Calculated properties

tetragonal Ni$_2$AuGa$_2$ (P4/mbm, tetragonal), gold-197 Mössbauer spectra | r²SCAN | Au Mössbauer ΔE$_Q$: -0.36 mm/s | electric field gradient V$_{zz}$ at Au: -3.43 ×10²¹ V/m² | asymmetry parameter of the electric field gradient at Au: 0.00